Calculated properties

* NaGaAlF7 (Imma): r2SCAN formation energy -3.3 eV per atom
* cubic Hf2TcPd (No. 225): r²SCAN+rVV10 formation energy -0.6 eV per atom
* EuSn2Sb2 (P-3m1): r²SCAN+rVV10 formation energy -0.4 eV per atom
* monoclinic Ba2IrPtGa2 (No. 4): r²SCAN+rVV10 formation energy -0.7 eV per atom
* CaSn(BO3)2 (R-3): PBEsol formation energy -2.5 eV per atom
* orthorhombic CaAuGe (No. 62): r2SCAN formation energy -0.8 eV per atom
* tetragonal Zr2CuGa5 (No. 139): r2SCAN formation energy -0.5 eV per atom
* monoclinic MnV2O7 (No. 5): r²SCAN+U formation energy -2.1 eV per atom
* monoclinic Ti4N5 (No. 12): r2SCAN formation energy -1.7 eV per atom
* monoclinic Rb3YF6 (No. 14): r2SCAN formation energy -3.6 eV per atom
* CuGaI2 (P-3m1): HSE06+D3 formation energy -0.2 eV per atom
* tetragonal Na4SiS4 (sodium orthothiosilicate) (No. 114): r2SCAN formation energy -1.3 eV per atom